Sc4AlN5 (I4/m, #87), uniaxial strain ε = +1.5% along [001] / PBEsol / unit cell dimension a 6.925 Å / unit cell dimension c 4.495 Å / ρ 4.264 g/cm³ / average nearest-neighbour interatomic distance 2.148 Å / minimum distance from Sc to its nearest neighbors 2.177 Å / longest Sc bond length in the first coordination shell 2.258 Å
La2PbGeO6 (P4/mmm) / HSE06 / calculated electronic band gap 0.00 eV